First-principles data

crystal & system & functional & remark & free-surface segregation energy from a substitutional site in bulk CoSi2 (negative if bound) (solute on the CoSi2 fracture surface) [eV] \\
\hline
Ru substituting for Si at the coincidence interface of Si-terminated CoSi2(111) with Ru(0001) & 0.86 nm² of interface per solute atom, supercell with 7:13 surface cells, rotation angle 5.2°, in-plane strains in Ru of 2% and 2% & r2SCAN meta-GGA & not checked against measurements; an idealized interface, with no sites tried inside the Ru; the conductor would break within itself first & -0.79 \\